First-principles data

Task: estimate the r²SCAN result for NaInAs2O7 (C2/c, No. 15).
Answer: electron effective mass at 20° from the a axis 0.38 m_0, m_e*[010] 0.41 m_0 and electron effective mass along a direction 20° from the reciprocal axis c* 0.42 m_0